{"compound": "Ta2N", "space_group": "P-31m", "system": "W substituting for Ta, 1 in 18", "method": "r2SCAN+SOC", "density of states within about 0.4 eV of the Fermi energy [states/eV per atom]": 0.376}
{"compound": "AlB2-type yttrium diboride", "method": "DFT-LDA", "density of states within about 0.4 eV of the Fermi energy [states/eV per atom]": 0.366}
{"compound": "Ga4Nb5", "space_group": "P63/mcm, no. 193", "system": "In substituting for Ga (9-fold site), 1/16 substitution", "method": "MS0", "density of states within about 0.4 eV of the Fermi energy [states/eV per atom]": 0.470}
{"compound": "NTi4", "space_group": "Pm-3m, no. 221", "system": "F substituting for N, 25% F substitution", "method": "optPBE-vdW", "density of states within about 0.4 eV of the Fermi energy [states/eV per atom]": 0.979}
{"compound": "Ag4Al", "space_group": "C2/m, no. 12", "system": "Au substituting for Ag, 1/24 substitution", "method": "r²SCAN", "density of states within about 0.4 eV of the Fermi energy [states/eV per atom]": 0.269}
{"compound": "Au8Ga2Sb", "space_group": "C2/m, no. 12", "method": "HSE", "density of states within about 0.4 eV of the Fermi energy [states/eV per atom]": 0.244}
{"compound": "HfTi5Ga6", "space_group": "Immm", "system": "neutral Ti-on-Ga antisite (next to 4 Ga, 1 Hf and 7 Ti), 36-atom cell", "method": "GGA-PBEsol", "density of states within about 0.4 eV of the Fermi energy [states/eV per atom]": 0.794}
{"compound": "N7Ti2Zr5", "space_group": "R-3m, no. 166", "system": "W substituting for Ti, 25% W substitution", "method": "r²SCAN", "density of states within about 0.4 eV of the Fermi energy [states/eV per atom]": 0.363}
{"compound": "Pd6Sb2Si", "space_group": "P31m, no. 157", "system": "Bi substituting for Sb, 1/12 substitution", "method": "GGA-PBEsol", "density of states within about 0.4 eV of the Fermi energy [states/eV per atom]": 0.326}
{"compound": "C4Hf2Nb3Ti3", "space_group": "P3m1, no. 156", "method": "GGA-PBEsol", "density of states within about 0.4 eV of the Fermi energy [states/eV per atom]": 0.674}
{"compound": "Mo2Si3Ti3", "space_group": "Amm2, no. 38", "system": "neutral Si vacancy (site 3 of 4), calculated in a cell of 32 atoms", "method": "DFT-LDA", "density of states within about 0.4 eV of the Fermi energy [states/eV per atom]": 0.794}
{"compound": "MoAl2", "space_group": "Cmcm", "method": "SCAN+rVV10", "density of states within about 0.4 eV of the Fermi energy [states/eV per atom]": 0.276}
{"compound": "IrNi4Pd3Si8", "space_group": "Cm, no. 8", "system": "neutral Ni vacancy (site 2 of 3), calculated in a cell of 32 atoms", "method": "vdW-DF-C09", "density of states within about 0.4 eV of the Fermi energy [states/eV per atom]": 0.312}
{"compound": "pentacopper silicide (Cu5Si)", "space_group": "Cm, no. 8", "method": "HSE", "density of states within about 0.4 eV of the Fermi energy [states/eV per atom]": 0.226}
{"compound": "In7Sn2", "space_group": "P-31m, no. 162", "system": "Sb substituting for Sn, 1/6 substitution", "method": "HSE", "density of states within about 0.4 eV of the Fermi energy [states/eV per atom]": 0.438}
{"compound": "Al6Co5", "space_group": "C2/m, no. 12", "method": "GGA-PBEsol", "density of states within about 0.4 eV of the Fermi energy [states/eV per atom]": 0.460}
{"compound": "CoGa5", "space_group": "I4/mcm, no. 140", "system": "neutral Co vacancy, calculated in a cell of 24 atoms", "method": "HSE", "density of states within about 0.4 eV of the Fermi energy [states/eV per atom]": 0.271}
{"compound": "BaPSc", "space_group": "P4/nmm, no. 129", "method": "GGA-PBEsol", "density of states within about 0.4 eV of the Fermi energy [states/eV per atom]": 1.042}
{"compound": "HfSc2Zn6", "space_group": "P6/mmm, no. 191", "system": "neutral Sc antisite on the Zn site, calculated in a cell of 27 atoms", "method": "HSE", "density of states within about 0.4 eV of the Fermi energy [states/eV per atom]": 0.438}
{"compound": "Br6Cs2Mo", "space_group": "Fm-3m, no. 225", "system": "In substituting for Mo, 1/4 substitution", "method": "GGA-PBEsol", "density of states within about 0.4 eV of the Fermi energy [states/eV per atom]": 0.336, "spin polarization P close to the Fermi level [%]": 96.94, "total spin magnetic moment of the cell [μB]": 5, "maximum local spin moment [μB]": 1.281}
{"compound": "Cr", "space_group": "Pm-3n", "system": "Y substituting for Cr (12-fold site), 1 in 32", "method": "HSE", "density of states within about 0.4 eV of the Fermi energy [states/eV per atom]": 0.578}
{"compound": "AsIn4N3", "space_group": "Cm, no. 8", "system": "Al substituting for In (next to 4 N), 1/16 substitution", "method": "r²SCAN", "density of states within about 0.4 eV of the Fermi energy [states/eV per atom]": 0.080}
{"compound": "Ir2V3", "space_group": "Fmmm, no. 69", "method": "r²SCAN", "density of states within about 0.4 eV of the Fermi energy [states/eV per atom]": 0.858}
{"compound": "SbSc4Te3", "space_group": "I4/mmm, no. 139", "method": "GGA-PBEsol", "density of states within about 0.4 eV of the Fermi energy [states/eV per atom]": 0.637}
{"compound": "TaW2SnS8", "space_group": "P3m1", "system": "neutral Ta-on-W antisite (site 2 of 2), 36-atom cell", "method": "r2SCAN+SOC", "density of states within about 0.4 eV of the Fermi energy [states/eV per atom]": 0.272}
{"compound": "CoNi3Pt4Si4", "space_group": "Pm, no. 6", "system": "neutral Si vacancy (next to 2 Co, 4 Ni and 3 Pt), calculated in a cell of 24 atoms", "method": "GGA-PBEsol", "density of states within about 0.4 eV of the Fermi energy [states/eV per atom]": 0.605}
{"compound": "Ba8Pt3S", "space_group": "R-3m, no. 166", "system": "Sr substituting for Ba (next to 2 Pt and 1 S), 12.5% Sr substitution", "method": "r²SCAN", "density of states within about 0.4 eV of the Fermi energy [states/eV per atom]": 0.693}
{"compound": "AgAuMg2", "space_group": "Fm-3m, no. 225", "system": "Li substituting for Mg, 1/16 substitution", "method": "r2SCAN+SOC", "density of states within about 0.4 eV of the Fermi energy [states/eV per atom]": 0.266}
{"compound": "Fe2MnNi", "space_group": "P4mm, no. 99", "method": "BEEF-vdW", "density of states within about 0.4 eV of the Fermi energy [states/eV per atom]": 1.344, "spin polarization P close to the Fermi level [%]": 11.06, "maximum local spin moment [μB]": 2.098}
{"compound": "A15 SnTa3", "system": "Pb substituting for Ta, 1/24 substitution", "method": "r2SCAN+SOC", "density of states within about 0.4 eV of the Fermi energy [states/eV per atom]": 0.703}
{"compound": "MoS8TiV2", "space_group": "Pmm2, no. 25", "method": "r2SCAN+D3(BJ)", "density of states within about 0.4 eV of the Fermi energy [states/eV per atom]": 0.372, "spin polarization P close to the Fermi level [%]": 21.08, "maximum local spin moment [μB]": 0.883}
{"compound": "AgBaGaMg2", "space_group": "I4mm, no. 107", "system": "neutral Ga antisite on the Ag site, calculated in a cell of 25 atoms", "method": "HSE", "density of states within about 0.4 eV of the Fermi energy [states/eV per atom]": 0.516}